Calculated properties

DFT (r2SCAN) run on Ir1 Nb2 Ni1 (P4/mmm), 193Ir Mössbauer parameters finished: Ir isomer shift δ (vs. Ir metal) = 1.61 mm/s
DFT (r2SCAN) run on Sr3IrGa3 (C2/m), 193Ir Mössbauer spectrum finished: Ir isomer shift δ (vs. Ir metal) = 0.89 mm/s
DFT (r2SCAN) run on Au1 Ir1 Zr6 (I4/mmm), 193Ir Mössbauer parameters finished: Ir isomer shift δ (vs. Ir metal) = 1.90 mm/s
DFT (r2SCAN) run on ThIr (Cmcm), 193Ir Mössbauer spectrum finished: Ir isomer shift δ (vs. Ir metal) = 2.64 mm/s